crystal & space group & method & remark & ΔH_mix relative to Mg₃ZnSeTe₃ (Cm) and Hg₃ZnSeTe₃ (Cm) [meV atom⁻¹] \\
\hline
Mg₂HgZnSeTe₃ & Cm, monoclinic & r2SCAN+rVV10+SOC & doubtful: it includes the strain energy of another functional's geometry & 21.82 \\